First-principles data

ordered Sn0.5Ge0.5Te (space group #160) / r²SCAN / maximum directional lattice thermal conductivity at 300 K from the Boltzmann transport equation with r2SCAN: 1.50 W/(m·K)
Hf1 O4 Sn1 (space group #65), temperature: 300 / HSE06 / HSE06 lattice thermal conductivity κ_lat in the c direction at 300 K from the phonon Boltzmann equation: 47.95 W/(m·K)
Al6 Ca2 Cu3 Zn8 (space group #166) / PBEsol / heat of formation: -0.23 eV atom⁻¹
K3 Li1 Te1 (space group #187) / phonons alone in r2SCAN, at 300 K / electron λ_mfp (300 K, r2SCAN): 25.0 nm
Li1 O8 Sb3 (space group #14) / r²SCAN / heat of formation: -1.63 eV atom⁻¹
Pd5CuBe3 (space group I4mm), spin-orbit: if heavy / phonons alone in r2SCAN, at 300 K / r2SCAN electron-phonon resistivity at 300 K, SOC-corrected where applicable: 5.25 micro-ohm cm / r2SCAN electron mean free path at 300 K, including any spin-orbit correction: 23.8 nm
CsSi8H (space group P21/m) / HSE06 with independent particles / absorption coefficient α at λ = 193 nm from the HSE06 band structure: 172.10 per μm
Pb2ZrTiO6 (space group R3m), (02-21) surface / r²SCAN / specific surface energy: 1.03 J/m²
Ag3 Ir7 S12 (space group #162), treated as non-magnetic / HSE06 / heat of formation: -0.39 eV atom⁻¹
Rh2O3(II)-type In2O3 (100) / r²SCAN / specific surface energy: 1.28 J/m²
beta-Ca2SiO4 (space group P21/c) / r²SCAN / ρ: 3.33 g cm⁻³ / energy above the convex hull of competing phases: 14 meV/atom / cohesion energy: 6.20 eV atom⁻¹ [experiment: density 3.28 g/cm³ (β, 293 K)]
F7 Mo1 N1 O1 (space group #1) / r2SCAN+rVV10 / shear modulus G: 11 GPa / elastic modulus (E): 27 GPa
Pt5 Si3 (space group #55) / r²SCAN / heat of formation: -0.55 eV atom⁻¹
Ba4HgSi (space group P21/m) / PBEsol / heat of formation: -0.36 eV atom⁻¹
ZrO (space group Pm-3m) / r²SCAN / ρ: 6.27 g cm⁻³ / energy above the convex hull of competing phases: 231 meV/atom / cohesion energy: 6.93 eV atom⁻¹ / DOS at the Fermi level: 0.78 per eV per atom
As2 Pd5 Se8 (space group #15), temperature: 600, bands: hse06, doping: 19 / Boltzmann transport at a constant relaxation time (r2SCAN's bands fitted to HSE06's, with spin-orbit coupling) / n-type Seebeck coefficient S (10¹⁹ cm⁻³, 600 K, CRTA): -437 μV K⁻¹ / conductivity mass of electrons (n = 10¹⁹ cm⁻³, T = 600 K): 1.01 mₑ / electron Fermi-surface complexity factor (carrier density 10¹⁹ cm⁻³, T = 600 K): 1.8 / power factor S²σ at optimal electron doping at 600 K for a relaxation time of 10 fs: 22.0 μW/(cm K²) / peak thermoelectric power factor (PF) for electrons along the most favorable axis at 600 K with a constant relaxation time of 10 fs: 38.7 μW/(cm K²) / peak σS² along the most favorable axis relative to σS² along the least favorable axis at equal n-type doping (600 K): 34.1